First-principles data

[HISS] ZrS2 [Fd-3m, No. 227]: computed band gap E_g = 1.6 eV [experiment: ZrS2 (phase not stated): band gap = 1.68 eV (indirect)]
[r²SCAN+rVV10] MgNi3 [P-4m2], neutral Mg-on-Ni antisite (16-fold site), 24-atom cell, Mg-rich: formation energy E_f = -1.3 eV
[r²SCAN] Zr2TiIn [P4/mmm, No. 123], neutral vacancy on the Zr sublattice, cell size N_atoms = 32: density of states within about 0.4 eV of the Fermi energy = 1.093 states/eV per atom
[rev-vdW-DF2] Pt4SeS7 [Pm]: computed band gap E_g = 0.4 eV
[WC] Hf2CN4 [P-3m1, No. 164] (remark: doubtful: it includes the strain energy of another functional's geometry): heat of formation = -1.2 eV/atom
[CHGNet 0.3.0 (machine-learned potential)] Fe3Al2 (100) [Fdd2, No. 43], 4.3-Å-thick slab (remark: doubtful: the cell's symmetry or starting geometry may have kept it from a lower structure): γ_surf = 1.2 J m-2
[GGA-PBEsol] Sc2Te [P4/nmm, No. 129]: density of states within about 0.4 eV of the Fermi energy = 0.991 states/eV per atom
[r²SCAN] Sc2AsSe [P4/mmm, No. 123]: density of states within about 0.4 eV of the Fermi energy = 0.382 states/eV per atom
[HSE] LaAg5Zn7 (100) [C2, No. 5], 13.7-Å-thick slab: computed band gap E_g = 0.0 eV
[vdW-DF3-opt2] AgSeO3 [P-1, No. 2], nanosheet, 1-layer: electron affinity χ = 6.2 eV
[r²SCAN+SOC] Ti2Ru3Ga [P-3m1, No. 164], Ge substitutional on Ga, 1/6 substitution: substitutional energy = -0.2 eV
[r²SCAN] Fe6PtPdNi4 [P4mm, No. 99], Ag substitutional on Ni (site 1 of 4), 12.5% Ag-doped: density of states within about 0.4 eV of the Fermi energy = 0.678 states/eV per atom, near-E_F spin polarization = -57.58 %, total spin magnetic moment of the cell = 42.29 μB, max. atomic spin moment m_s = 3.101 μB
[r²SCAN] Y2ZrInC [P4/mmm, No. 123], Ag substitutional on In, 1/6 substitution: unit cell dimension a = 4.887 Å, c = 4.598 Å, average distance from the impurity site to the 12 nearest atoms = 3.377 Å, per-atom volume change ΔV/V_0 = -0.239 %
[HSE] CrP2 (100) [C2/m, No. 12], 14.1-Å-thick slab (remark: doubtful: it includes the strain energy of another functional's geometry): γ_surf = 1.7 J m-2
[HLE17] TiMo3C2N2 [P3m1, No. 156], neutral vacancy on the Mo sublattice (site 3 of 3), cell size N_atoms = 32: density of states within about 0.4 eV of the Fermi energy = 0.368 states/eV per atom, near-E_F spin polarization = 12.40 %, total spin magnetic moment of the cell = 3.577 μB, max. atomic spin moment m_s = 0.708 μB
[GGA-PBEsol] Ni3Au [I4/mmm, No. 139], Li substitutional on Ni (site 1 of 2), 4.17% Li-doped: unit cell dimension a = 3.637 Å, c = 7.301 Å, average distance from the impurity site to the 12 nearest atoms = 2.582 Å, per-atom volume change ΔV/V_0 = 0.038 %
[HSE] MgLa2SiO6 (100) [I4/m, No. 87], 5.4-Å-thick slab: γ_surf = 1.0 J m-2
[GGA-PBEsol] Hf2CuGa2 (100) [P4/mbm, No. 127], 6.3-Å-thick slab: γ_surf = 2.2 J m-2
[PET-OMAD-S (machine-learned potential)] NbW3Se6Te2 [P3m1, No. 156], Bi substitutional on Te (site 1 of 2), 1/6 substitution (remark: doubtful: it includes the strain energy of another functional's geometry): substitutional energy = 0.9 eV
[mTASK] MgGeAsP [I2_12_12_1, No. 24]: hole effective mass m_h* harmonically averaged over directions = 0.322 m_0
[LDA] Mg3PdAu (010) [Cmcm, No. 63], 7.9-Å-thick slab (remark: doubtful: it includes the strain energy of another functional's geometry): γ_surf = 0.9 J m-2
[HSE12] Be6NiZn (11-20) [R-3m, No. 166], 9.2-Å-thick slab (remark: doubtful: it includes the strain energy of another functional's geometry): γ_surf = 1.9 J m-2
[SevenNet-0 (machine-learned potential)] NbV2C2 [R-3m, No. 166]: softest optical mode frequency at q = 0 (negative if unstable) = 153.0 1/cm
[DD-RSH-CAM] SrCaNi4F12 [C2/m, No. 12]: 589 nm reflectivity = 1.963 %, refractive index at 589 nm = 1.326, extinction coefficient κ (λ = 589 nm) = 0.000, refractive index at 193 nm = 1.348, extinction coefficient κ (λ = 193 nm) = 0.000